Simulation summary

amorphous HfO2 with 6.7 OH per nm², reaction [C6H6N]* + HfCpCl3 → Cl* + [C6H6N]Hf(C5H5)Cl2 (HfCpCl3 = trichloro(cyclopentadienyl)hafnium) at a full inhibitor layer of aniline (bound by aniline + OH* → C6H6N* + H2O; 4.2 per nm²), less one molecule per cell,, 1.19 nm² cell, gas at 10 Pa
functional: transition-state theory on optB88-vdW//r²SCAN+rVV10
remark: not checked against measurements; from a constrained structure, not a true saddle; one patch of a glass that a learned potential made; with estimated vibrations
log10 of the net turnover frequency in s⁻¹ at 150 °C, neglecting competing reactions: -1.7
log10 of the net turnover frequency in s⁻¹ at 250 °C, neglecting competing reactions: -1.8
log10 of the net turnover frequency in s⁻¹ at 350 °C, neglecting competing reactions: -1.8